Computed values

| Compound | Space group | Functional | Result |
|---|---|---|---|
| Rh5CuGa4 | P4/mmm | DFT (r2SCAN) | volume-specific absorption cross-section σ_abs/V of a small sphere in H₂O (400–700 nm) 16 μm²/μm³; volume-specific absorption cross-section σ_abs/V of a small sphere in H₂O (700–1350 nm) 5.7 μm²/μm³ |
| BaP2S6 | C2/c | r2SCAN+rVV10 | average Bader volume of Ba 28.9 Å³; average Bader volume of P 10.2 Å³; average Bader volume of S 29.9 Å³ |
| Rb2CaH2F2 | I4/mmm | DFT (r2SCAN) | rubidium 4p occupation number per atom 6.0; normalized first moment of the occupied Rb 4p projected density of states about the VBM -9.80 eV; hydrogen 1s occupation number per atom 1.6; normalized first moment of the occupied H 1s projected density of states about the VBM -0.50 eV; fluorine 2p occupation number per atom 5.8; normalized first moment of the occupied F 2p projected density of states about the VBM -2.93 eV |
| BaAu3In4 | P4/mmm | DFT (r2SCAN) | imaginary part of the interband dielectric function at 3 eV 9.4; imaginary part of the interband dielectric function at 5 eV 3.7 |
| C12H11ClN2O | P21 | r2SCAN+rVV10 | bulk modulus B0 11 GPa |
| ordered BaPd3In0.5Al0.5 | C2/m | DFT (r2SCAN) | ρλ along the worst axis 32.8 ×10⁻¹⁶ Ω m² |
| Bi(NO3)(SeO3) | C2/c | r2SCAN+rVV10 | conduction-band mass along the layers 5.3 m₀; electron density-of-states effective mass 5.2 m₀; Nc at 300 K 3e+20 cm^-3; spacing of the two lowest CBs 0.00 eV; effective mass (holes) 3.1 m₀; hole effective mass parallel to the layers 3.7 m₀ |
| VMo2Se2S4 | P3m1 | r2SCAN+rVV10 | electron density-of-states effective mass 3.1 m₀; Nc at 300 K 1.4e+20 cm^-3; energy separation to the next conduction band of the same spin 1.15 eV; energy of the opposite-spin conduction band minimum above the CBM 0.47 eV; effective mass (holes) 1.1 m₀; mdh* 0.75 m₀ |